Calculated properties

With r2SCAN, we obtain for CuAgAu4 (Cmmm) a N(E_F) including spin-orbit coupling of 0.29 per eV per atom.
With HSE06, we obtain for K₂SnAs₂ (Ibam, #72) a calculated band gap of 1.72 eV.